[PBEsol] VW, (100) surface slab, t ≈ 8 Å, outermost V atoms replaced with Zr: mean nearest-neighbour distance = 2.636 Å, vertical height h between the lowest and highest atoms = 6.861 Å, distance from a substituent to the closest unsubstituted atom of the slab = 2.830 Å
[r²SCAN] Al4N3P (11-20) [P3m1], 8.2 Å thin film: mean nearest-neighbour distance = 1.901 Å, slab thickness between the outermost nuclei = 8.088 Å, closest atom–atom distance = 1.767 Å
[HSE06] PbHfO3 (0 1 0) [P21/m], 6.9 Å thin film: mean nearest-neighbour distance = 2.076 Å, slab thickness between the outermost nuclei = 5.621 Å, closest atom–atom distance = 1.952 Å
[PBEsol] VIrAl2 (1 1 0) [Fm-3m], 4.3 Å thin film: mean nearest-neighbour distance = 2.599 Å, slab thickness between the outermost nuclei = 2.857 Å, closest atom–atom distance = 2.598 Å
[r²SCAN] Pd4Au (0 0 1) [Immm], 6.9 Å thin film: mean nearest-neighbour distance = 2.706 Å, slab thickness between the outermost nuclei = 5.459 Å, closest atom–atom distance = 2.700 Å
[r²SCAN] TiMo2Al2 (1 0 0) [P4/mbm], 6.7 Å thin film: mean nearest-neighbour distance = 2.553 Å, slab thickness between the outermost nuclei = 5.487 Å, closest atom–atom distance = 2.509 Å
[PBEsol] SrWO3 [Imma] (remark: doubtful): mean nearest-neighbour distance = 2.134 Å
[PBEsol] UAs [Fm-3m], (001) surface, 8.5 Å film: mean nearest-neighbour distance = 2.784 Å, slab thickness between the outermost nuclei = 5.973 Å, closest atom–atom distance = 2.717 Å
[HSE06] KGeNO (1 0 0) [Pca21], 11.5 Å thin film: mean nearest-neighbour distance = 1.976 Å, slab thickness between the outermost nuclei = 10.05 Å, closest atom–atom distance = 1.701 Å
[r²SCAN] orthorhombic Cu2GeSe3 (0 1 0) [Imm2], 17.5 Å thin film: mean nearest-neighbour distance = 2.361 Å, slab thickness between the outermost nuclei = 15.83 Å, closest atom–atom distance = 2.324 Å
[r²SCAN] Zr4NiP [P4/mcc], (101) surface, 6.1 Å film: mean nearest-neighbour distance = 2.626 Å, slab thickness between the outermost nuclei = 4.623 Å, closest atom–atom distance = 2.559 Å
[HSE06] In2Ti2O7 (1 1 0) [C2/m], 5.2 Å thin film: mean nearest-neighbour distance = 1.861 Å, slab thickness between the outermost nuclei = 4.253 Å, closest atom–atom distance = 1.793 Å
[r²SCAN] SrMgSn (1 0 0) [Pnma], 12.1 Å thin film: mean nearest-neighbour distance = 3.043 Å, slab thickness between the outermost nuclei = 11.51 Å, closest atom–atom distance = 2.776 Å
[r²SCAN] Pb2Cd2S3Te (0 1 0) [Cm], 10.2 Å thin film: mean nearest-neighbour distance = 2.610 Å, slab thickness between the outermost nuclei = 9.580 Å, closest atom–atom distance = 2.470 Å
[r²SCAN] AuAgCuIn (11-20) [P3m1], 8.9 Å thin film: mean nearest-neighbour distance = 2.611 Å, slab thickness between the outermost nuclei = 8.474 Å, closest atom–atom distance = 2.450 Å
[r²SCAN] TaNbAu2 (0 1 0) [Cmm2], 8.4 Å thin film: mean nearest-neighbour distance = 2.815 Å, slab thickness between the outermost nuclei = 6.552 Å, closest atom–atom distance = 2.767 Å
[r²SCAN] Y2ZnIn (1 1 0) [Fm-3m], 5.1 Å thin film: mean nearest-neighbour distance = 3.049 Å, slab thickness between the outermost nuclei = 2.798 Å, closest atom–atom distance = 3.000 Å
[PBEsol] TiCoAl4, (010) surface slab, thickness ≈ 10 Å, indices referred to the ordered cell, Si substituted for the outermost Al: mean nearest-neighbour distance = 2.461 Å, vertical height h between the lowest and highest atoms = 8.032 Å, distance from a substituent to the closest unsubstituted atom of the slab = 2.312 Å
[r²SCAN] MoIrAl (1 0 0) [Imma], 13.7 Å thin film: mean nearest-neighbour distance = 2.523 Å, slab thickness between the outermost nuclei = 12.15 Å, closest atom–atom distance = 2.454 Å
[PBEsol] Ta4Rh, (110) surface slab, ~10 Å thick ({310} of the parent cubic lattice), outermost Ta replaced by V: mean nearest-neighbour distance = 2.681 Å, vertical height h between the lowest and highest atoms = 8.327 Å, distance from a substituent to the closest unsubstituted atom of the slab = 2.601 Å
[HSE06+D3] P2S3 [Pmn21], ultrathin sheet, 3-layer stack: mean nearest-neighbour distance = 2.112 Å, vertical height h between the lowest and highest atoms = 12.96 Å, mean interlayer distance = 5.282 Å
[r²SCAN] NbNi2 (10-10) [P63/mmc], 12.3 Å thin film: mean nearest-neighbour distance = 2.454 Å, slab thickness between the outermost nuclei = 11.09 Å, closest atom–atom distance = 2.285 Å
[r²SCAN] Sc2TiZn3 (1 1 0) [P4/mmm], 4.6 Å thin film: mean nearest-neighbour distance = 2.652 Å, slab thickness between the outermost nuclei = 2.755 Å, closest atom–atom distance = 2.578 Å
[r²SCAN] Mn3C2 (0001) [R-3c], 6.6 Å thin film: mean nearest-neighbour distance = 1.906 Å, slab thickness between the outermost nuclei = 6.047 Å, closest atom–atom distance = 1.849 Å
[r²SCAN] MgScIr2Ga2 [P-3m1], (11-20) surface, 6.5 Å film: mean nearest-neighbour distance = 2.572 Å, slab thickness between the outermost nuclei = 4.662 Å, closest atom–atom distance = 2.422 Å
[HSE06] Rb2GeBr2I2 (0 0 1) [I4/mmm], 9.1 Å thin film: mean nearest-neighbour distance = 3.099 Å, slab thickness between the outermost nuclei = 6.040 Å, closest atom–atom distance = 2.762 Å
[r²SCAN] Fe3Co (1 0 0) [P4/nmm], 8.4 Å thin film: mean nearest-neighbour distance = 2.409 Å, slab thickness between the outermost nuclei = 7.065 Å, closest atom–atom distance = 2.368 Å
[r²SCAN] BaScSi (1 0 0) [P4/nmm], 9.5 Å thin film: mean nearest-neighbour distance = 2.945 Å, slab thickness between the outermost nuclei = 7.928 Å, closest atom–atom distance = 2.682 Å
[r²SCAN] Sn3Te2S4, ultrathin sheet: mean nearest-neighbour distance = 2.642 Å, vertical height h between the lowest and highest atoms = 3.658 Å, a = 6.614 Å, b lattice parameter = 11.45 Å, mean Te–neighbor distance (3 nearest neighbors) = 2.907 Å
[PBEsol] TiPd2Sn, (100) film, about 8 Å thick ({110} on the underlying tetragonal axes), with Rh for the outermost Pd: mean nearest-neighbour distance = 2.611 Å, vertical height h between the lowest and highest atoms = 6.825 Å, distance from a substituent to the closest unsubstituted atom of the slab = 2.422 Å
[r²SCAN] Ag3Cu7 (1 0 1) [P4/mmm], 11.2 Å thin film: mean nearest-neighbour distance = 2.524 Å, slab thickness between the outermost nuclei = 10.39 Å, closest atom–atom distance = 2.390 Å
[r²SCAN] InGa3N2Sb2 (0 1 0) [Cm], 3.8 Å thin film: mean nearest-neighbour distance = 2.090 Å, slab thickness between the outermost nuclei = 3.859 Å, closest atom–atom distance = 1.879 Å